DFT results

DFT (r2SCAN) gives tetragonal Sc5Ru4Pb (space group P4/mmm) a magnetic moment of 0.00 μB per atom.

r2SCAN+U predicts that layered Li2MnO3 (space group C2/m) (remark: the magnetic order is undecided) has a magnetic moment of 0.00 μB per atom.

DFT (r2SCAN) predicts that trigonal Fe7Co2 (space group P-3m1) has a magnetic moment of 2.45 μB per atom.

r2SCAN+rVV10 gives Ca6ZrSe8 (space group Fm-3m) a magnetic moment of 0.00 μB per atom.

DFT (r2SCAN) gives orthorhombic Ti4GaC2 (space group Cmcm) a magnetic moment of 0.00 μB per atom.

DFT (r2SCAN) gives orthorhombic Hf2ZnC (space group Cmcm) a magnetic moment of 0.00 μB per atom.

DFT (r2SCAN) gives tetragonal FeCo4 (space group I4/m) a magnetic moment of 2.11 μB per atom. Measurements on Fe0.2Co0.8 (alloy) find a saturation moment per atom of 1.95 μB.

DFT (r2SCAN) gives monoclinic BaI2·2H2O (space group C2/c) a magnetic moment of 0.00 μB per atom.

DFT (r2SCAN) predicts that cubic CuNi2Te4 (space group Fd-3m) has a magnetic moment of 0.00 μB per atom.

DFT (r2SCAN) gives hexagonal CoNi3 (space group P63/mmc) a magnetic moment of 1.05 μB per atom. Measurements on Co0.25Ni0.75 (alloy, fcc, Fm-3m) find a saturation moment per atom of 0.876 μB (298 K).

DFT (r2SCAN) predicts that tetragonal Li4WO5 (space group I4) has a magnetic moment of 0.00 μB per atom.

DFT (r2SCAN) predicts that rhombohedral Na6Ag7 (space group R-3m) has a magnetic moment of 0.00 μB per atom.

r2SCAN+U+rVV10 gives cubic MgMo2O4 (space group Fd-3m) a magnetic moment of 0.00 μB per atom.

hybrid DFT (HSE06) gives monoclinic CdAu2SiSeS3 (space group Cm) a magnetic moment of 0.00 μB per atom.

r2SCAN+rVV10 predicts that orthorhombic SbTeBr (space group Pnma) has a magnetic moment of 0.00 μB per atom.

r2SCAN+U gives triclinic FeScW2O8 (space group P-1) a magnetic moment of 0.00 μB per atom.

r2SCAN+U predicts that Ga4VO8 (space group C2/m) (remark: the magnetic order is undecided) has a magnetic moment of 0.08 μB per atom.

DFT (PBEsol) gives Ca5Sb3 (space group P63/mcm) (remark: the magnetic order is undecided) a magnetic moment of 0.08 μB per atom.

r2SCAN+rVV10 predicts that Sn4TeS3 (space group Pm) has a magnetic moment of 0.00 μB per atom.

DFT (r2SCAN) gives orthorhombic La2RuC4 (space group Ibam) a magnetic moment of 0.00 μB per atom.

HSE06+D3 predicts that orthorhombic SrSnS3 (space group Pnma) has a magnetic moment of 0.00 μB per atom.

r2SCAN+U gives orthorhombic Ni3O4 (space group Cmmm) a magnetic moment of 0.00 μB per atom.

DFT (r2SCAN) predicts that tetragonal ScIr2Si2 (space group I4/mmm) has a magnetic moment of 0.00 μB per atom.

r2SCAN+rVV10 predicts that orthorhombic Hf2ZrN4 (space group Pnma) has a magnetic moment of 0.00 μB per atom.